Simulation summary

With r²SCAN, we obtain for CaCu2O4 (I41/a) (-4.5% biaxial strain in the (001) plane) a perpendicular strain ε⊥ along the (001) normal of 2.379 %.

Calculations on CeAlSn (I41md) (-0.8% biaxial strain in the (001) plane) with GGA-PBEsol yield a perpendicular strain ε⊥ along the (001) normal of 0.634 %.

Calculations on CuFeSe2 (P-42m) (+1.5% biaxial strain in the (001) plane) with GGA-PBEsol yield a perpendicular strain ε⊥ along the (001) normal of -1.252 %.

Calculations on Mn3Co6Ga2Si (I4/mmm) (+0.5% biaxial strain in the (001) plane) with GGA-PBEsol yield a perpendicular strain ε⊥ along the (001) normal of -0.627 %.

Calculations on Zr3Ga2 (P4/mbm) (-1.5% biaxial strain in the (001) plane) with GGA-PBEsol yield a perpendicular strain ε⊥ along the (001) normal of 1.540 %.

Calculations on Ba3ZrTi2O9 (P4/mmm) (-1% biaxial strain in the (001) plane) with GGA-PBEsol yield a perpendicular strain ε⊥ along the (001) normal of 0.630 %.

Calculations on LiBiS2 (P4/mmm) (+1.5% biaxial strain in the (001) plane) with GGA-PBE yield a perpendicular strain ε⊥ along the (001) normal of -0.358 %.

With r²SCAN, we obtain for W2TeO9 (P4/mmm) (-1% biaxial strain in the (001) plane) a perpendicular strain ε⊥ along the (001) normal of 0.125 %.

With GGA-PBE, we obtain for FeGa2Te4 (P-42m) (+2% biaxial strain in the (001) plane) a perpendicular strain ε⊥ along the (001) normal of -1.999 %.

Calculations on ZrNbCN (P4/mmm) (+1.2% biaxial strain in the (001) plane) with GGA-PBEsol yield a perpendicular strain ε⊥ along the (001) normal of -0.382 %.

Calculations on ordered Mg0.5Zn0.5F2 (P-421m) (+1% biaxial strain in the (001) plane) with GGA-PBE yield a perpendicular strain ε⊥ along the (001) normal of -0.768 %.

Calculations on CsMn2P2 (I4/mmm) (-0.8% biaxial strain in the (001) plane) with GGA-PBEsol yield a perpendicular strain ε⊥ along the (001) normal of 0.621 %.